Calculated properties

trigonal La2ScIn9 (#164) | SevenNet-l3i5 (machine-learned potential) | enthalpy of formation -0.44 eV per atom
rhombohedral BiGaSe2Te (#160) | PBE+D3(BJ) | enthalpy of formation -0.31 eV per atom
orthorhombic Dy3Os6Ni2B6 (#69) | PBE | enthalpy of formation -0.38 eV per atom
trigonal Cd2HgF6 (#164) | rSCAN | enthalpy of formation -2.22 eV per atom